First-principles data

cubic ordered Au2Se0.5S0.5 (P-43m, No. 215) was studied in DD-r²SCANH with spin-orbit coupling, where its computed bandgap energy equals 3.0 eV.

Within r²SCAN+rVV10, trigonal KNOSn (P3m1, No. 156) is found to have a mass density of 4.63 g/cc and an E_coh per atom of 3.82 eV per atom.

Within HSE06, rhombohedral IrS2Tl (R-3m, No. 166) is found to have a computed bandgap energy of 0.5 eV.

Ba2MgPuO6 (Fm-3m) was studied in r2SCAN, where its −ΔE_rxn for CO2 uptake equals 2.06 eV per molecule and its first-step CO2 uptake by mass equals 6.9 %.

Within r²SCAN+rVV10, tetragonal PaCl4 (protactinium tetrachloride) (I4_1/amd, No. 141) is found to have a mass density of 4.71 g/cc, an energy relative to the most stable decomposition products of -123 meV per atom and an E_coh per atom of 4.72 eV per atom. Measurements on it find a density of 4.72 g/cm³ (tetragonal).

Within r²SCAN+U, monoclinic CrMn2O6Sb (P2_1/c, No. 14) is found to have a computed lowest direct bandgap of 2.56 eV.

Within r2SCAN, (H3O)CoBr3 (P21) is found to have a magnetization M of 0.0 μB per atom.

Within PBE, hexagonal FeIY (P6_3/mmc, No. 194) (compare: elements) is found to have a DFT-PBE atomic volume of 28.98 Å^3/atom, a ΔEf (PBE) of -0.723 eV per atom and a highest PBE-calculated magnetic moment on any atom of 1.43 Bohr magnetons.

antiperovskite Mn3HgN (Pm-3m) was studied in r2SCAN, where its magnetization M equals 0.7 μB per atom.

Within r2SCAN, the orthorhombic MgRuSi(1 0 1) surface (Pnma, No. 62) is found to have a workfunction of 3.8 eV.

CsAlTiO4 (F-43m) (temperature: 1200) was studied in PET-MAD, by classical dynamics at 300 K, where its linear CTE at 300 K (MD, universal potential) equals -1.7 ppm/K.

Within r2SCAN, tetragonal AuBi4Gd2 (P-4m2, No. 115) is found to have a maximum on-site magnetic moment of 7.09 Bohr magnetons, a saturation magnetic polarisation Js of 0.00 T, a Fermi-level spin polarization magnitude of 0.0 % and a lowest energy among non-FM spin configurations, referenced to FM of -9 meV per magnetic atom.